Computed values

scandium orthotantalate (ScTaO4) (Cmmm) by DFT (PBEsol) -> volume 12 Å³/atom
TiGe2O6 (P-31m) by DFT (r2SCAN) -> volume 10 Å³/atom
CsBeH3 (cesium beryllium hydride) (Pnma) by r²SCAN+rVV10 -> volume 17 Å³/atom
TlAuHfTe3 (thallium gold hafnium telluride) (P21/m) by DFT (r2SCAN) -> volume 30 Å³/atom